First-principles data

According to optB88-vdW//rev-vdW-DF2, the reaction RhCl3* → RhCl2* + Cl* on Rh(111) precovered with 23.8 B per nm² (1.01 nm² cell) (remark: the same calculation in rev-vdW-DF2 missed its lab check on clean surfaces' barriers; the layer has a lower arrangement that the search missed; the saddle has no imaginary mode on a rigid slab; the surface itself rearranges; counts from the reactant's rearranged layer; the saddle is mainly another motion than the bond's breaking) has an apparent activation barrier, referenced to the gas-phase reactant of -5.50 eV.
At the RPBE//rev-vdW-DF2 level, the reaction HCOOH* → HCOO* + H* on Mo(321) precovered with 1.8 acac per nm² (1.67 nm² cell, acac: acetylacetonate) (remark: the layer has a lower arrangement that the search missed; any barrier to entering the layer is left out) shows an apparent activation barrier, referenced to the gas-phase reactant of -0.06 eV.
At the r2SCAN+rVV10//rev-vdW-DF2 level, the reaction HCOOH* → CHOH* + O* on Ru(10-15) precovered with 0.6 cymene per nm² (1.69 nm² cell, cymene: p-cymene) (remark: the same calculation in rev-vdW-DF2 missed its lab check on clean surfaces' barriers; the barrier may be far too high, as the path may not begin at the reactant's lowest pose; the search may have missed a lower arrangement of the layer; any barrier to entering the layer is left out) shows an apparent activation barrier, referenced to the gas-phase reactant of -0.64 eV.
According to r2SCAN+rVV10//rev-vdW-DF2, the reaction Ti(N(CH3)2)3(Cp)* → Ti(cyclo[CCHCHCHCH])(N(CH3)2)3* + H* on Si-terminated C54-TiSi2(111) precovered with 13.2 H per nm² (1.82 nm² cell) (remark: the same calculation in rev-vdW-DF2 missed its lab check on clean surfaces' barriers; the layer has a lower arrangement that the search missed; the surface itself rearranges; counts from the reactant's rearranged layer; the top may be too high, as its layer is in a higher form than the reactant's; the search may have missed a lower arrangement of the layer; may include a further rebuilding of the surface) has an apparent activation barrier, referenced to the gas-phase reactant of 0.37 eV.